Simulation summary

At the DFT-r2SCAN level, a Zn atom (bonded to 4 O; 3.07 Å from the defect) at an O vacancy (charge 0; the missing O was bonded to 2 Ga and 1 Zn; nearest metals Ga at 1.5 Å, Ga at 1.6 Å, Zn at 1.9 Å, Zn at 3.1 Å and Ga at 3.7 Å) in a-InGaZnO₄ (low density, 5.24 g/cc) (remark: such values missed their lab check; a learned potential made the glass) shows a ⁶⁷Zn quadrupole coupling C_Q (eQV_zz/h) of 29.0 MHz and an asymmetry parameter η of the electric field gradient tensor of 0.80.

According to LAK on r²SCAN geometries, a Zn atom (bonded to 4 O; 3.54 Å from the defect) at interstitial H (charge +1; as a hydroxyl; nearest metals Zn at 2.3 Å, Zn at 2.4 Å, Zn at 2.5 Å, Zn at 2.6 Å and Zn at 2.7 Å) in amorphous In-Zn oxide (In:Zn = 1:3) (remark: such values missed their lab check; a learned potential made the glass; the sign means little, as η is near 1) has a ⁶⁷Zn quadrupole coupling C_Q (eQV_zz/h) of 18.9 MHz.

According to DFT-r2SCAN, a Zn atom (bonded to 4 O; 2.67 Å from the defect) at interstitial H (charge -1; as a hydroxyl; nearest metals In at 2.6 Å, Zn at 2.7 Å, In at 2.7 Å, In at 2.7 Å and In at 2.8 Å) in a-InGaZnO (In:Ga:Zn = 2:1:2) (remark: such values missed their lab check; a learned potential made the glass; it may ionize in a larger cell; metals trap two of the electrons, and in HSE06 such forms are almost never as stable as charge +1; includes a lasting rearrangement of the glass) has a ⁶⁷Zn quadrupole coupling C_Q (eQV_zz/h) of -27.6 MHz and an asymmetry parameter η of the electric field gradient tensor of 0.67.

At the HSE06 on r²SCAN geometries level, a Zn atom (bonded to 5 O; to 4 O without the defect; 3.60 Å from the defect) at an O vacancy holding two H (charge 0; as two H on metals; the missing O was bonded to 3 In; nearest metals In at 2.0 Å, In at 2.4 Å, In at 2.5 Å, In at 2.6 Å and In at 3.1 Å) in amorphous In-Ga-Zn oxide (In:Ga:Zn = 5:1:6) (remark: such values missed their lab check; a learned potential made the glass; includes a lasting rearrangement of the glass) shows a ⁶⁷Zn quadrupole coupling C_Q (eQV_zz/h) of 14.5 MHz.